r2SCAN+rVV10 gives C12H10Eu2O16 in P-1 an atomic volume of 10 Å3/atom.
r2SCAN+rVV10 predicts that the Mössbauer signal from 119Sn nuclei in SnSbTe3 in P2_1/m has a Sn IS vs. CaSnO3 or SnO2 of 2.74 mm/s and a Sn Mössbauer ΔEQ of 0.03 mm/s.
r2SCAN+rVV10 shifted to the HSE06 gap gives RbAgThCl6 in P-31c a long-wavelength index of refraction of 1.67, an ion-clamped dielectric constant of 2.78, a real refractive index (589 nm) of 1.69, a long-wavelength birefringence of 0.013, a birefringence at a wavelength of 589 nm of 0.015 and an Abbe number Vd of 41.
DFT-r2SCAN predicts that Ba(O2)F in Cm has an elastic constant C46 of -1.0 GPa.
r2SCAN+rVV10 predicts that Tl2SrHgBr6 in R3 has a ⟨V_Bader⟩(Tl) of 35.2 Å³, a ⟨V_Bader⟩(Sr) of 19.3 Å³, a ⟨V_Bader⟩(Hg) of 21.1 Å³ and a ⟨V_Bader⟩(Br) of 39.6 Å³.
DFT-r2SCAN gives Ti3SnO in Pm-3m an ωp of 4.01 eV, an rms Fermi velocity ⟨v_F²⟩^(1/2) of 3.54 ×10⁵ m/s, a ρ0 × λ of 11.0 ×10⁻¹⁶ Ω m² and a spin polarization of the current of 5 %.
DFT-r2SCAN gives Ba2Pt3AgZn4 in P-4m2 a number of electrons in occupied 3d states per Zn atom of 10 and a band center ε_3d − EF of occupied Zn states of -7.35 eV.
DFT-r2SCAN predicts that RhAu3Sn6 in P2_1/c has a ⟨V_Bader⟩(Rh) of 19.6 Å³, a ⟨V_Bader⟩(Au) of 24.6 Å³ and a ⟨V_Bader⟩(Sn) of 22.5 Å³.
DFT-HSE06 predicts that TlCrGeCl6 in P312 has a calculated VBM–CBM gap of 2.6 eV.
r2SCAN shifted to the HSE06 gap predicts that melilite-type Eu2MgSi2O7 has a no(589 nm) of 1.80 and a n (E ∥ c, λ = 589 nm) of 1.79.
DFT-r2SCAN predicts that InHfNbO6 in P-31c has a Nb–O nearest-neighbor distance of 1.99 Å, a Hf–O nearest-neighbor distance of 2.08 Å and an In–O nearest-neighbor distance of 2.21 Å.
DFT-r2SCAN gives Y2MgPt3Ga4 in P-4m2 an ωp of 4.87 eV, an rms Fermi velocity ⟨v_F²⟩^(1/2) of 5.92 ×10⁵ m/s, a ρ0 × λ of 12.9 ×10⁻¹⁶ Ω m², a smallest principal plasma frequency of 2.72 eV, a Drude plasma energy (maximum over directions) of 5.65 eV and a resistivity scaling figure of merit ρλ for the best axis of 9.67 ×10⁻¹⁶ Ω m².